Ti3Nb2MoB4 in Amm2; r2SCAN; V/N 11.8 Å³/atom
LiCo2P5O15(010) slab in Pc; r2SCAN+U; H2O adsorption energy at a metal or metalloid cation site -1.00 eV; NH3 adsorption energy at a metal or metalloid cation site -1.21 eV; ΔΔE_ads(H2O − NH3) at a metal/metalloid ion site 0.20 eV
Ti53AgC27N27 in P1; r2SCAN; V/N 9.8 Å³/atom
RbEuAsSe3 in P21/c; r2SCAN+rVV10; ρ_calc 5.20 g/cm3; formation energy with respect to competing phases 24 meV per atom; crystal binding energy relative to isolated atoms 3.66 eV/atom